Calculated properties

When an unsupported ($\bar{1}$11) nanosheet comprising 6 cationic layers of m-Hf$_{0.5}$Zr$_{0.5}$O$_{2}$ (P21/c) (alternating Hf/Zr cation planes, unpassivated, 2 Dy_Hf + 1 V_O per 44 Å² surface cell, dopants in the top cation layer) is calculated with one-shot HSE06 on r2SCAN+rVV10 orbitals and geometries (remark: the same calculation in r2SCAN+rVV10 missed its lab check), the segregation energy from the film's middle (negative if favorable) is -1.002 eV per Dy.
We ran LDA on r2SCAN+rVV10 geometries on a free-standing (101) slab of tetragonal (P42/nmc) ZrO$_{2}$ with 6 cation layers (orientation given for a 3.6 × 3.6 × 5.2 Å bulk cell, uncapped, dysprosium doping in the outermost cation plane, 2 Dy in place of Zr with 1 oxygen vacancy per 45 Å² cell) (remark: the same calculation in r2SCAN+rVV10 missed its lab check; the doped film is only metastable with the dopants in the middle) and found that its segregation energy from the film's middle (negative if favorable) is -0.422 eV per Dy.
We ran PBEsol on r2SCAN+rVV10 geometries on a free-standing (001) film of 6 cation layers cut from monoclinic (P21/c) HfO2 (2×1 cell, bare, doped with 2 Dy for Hf and 1 O vacancy per 53 Å² cell, dopants in the second cation layer) (remark: the same calculation in r2SCAN+rVV10 missed its lab check; includes a lasting rearrangement of the host) and found that its segregation energy from the film's middle (negative if favorable) is -0.371 eV per Dy.